Calculated properties

At the r²SCAN level, InNb2MoO6 (space group Amm2) shows a bulk modulus B of 80 GPa.

At the r²SCAN level, Ta5Ni35CuIn5Te4 (space group Amm2) shows a bulk modulus B of 161 GPa.

At the r²SCAN level, Si4BC4P (space group R3m) shows a bulk modulus B of 212 GPa.

According to r²SCAN, BaLa3Sb3 (space group R3c) has a bulk modulus B of 43 GPa.